DFT (LDA) run on antipolar Pbca phase of HfO2 with 3.12% of anion sites occupied by N and 1.56% of O sites left vacant for charge compensation, pseudomorphic to the polar phase's (111) plane biaxially strained by -2%, adopting its own minimum-energy orientation, Hf32O61N2 cell (remark: not checked against measurements) finished: energy difference from the polar Pca2_1 film, E − E_film(Pca2_1) = -15.1 meV per formula unit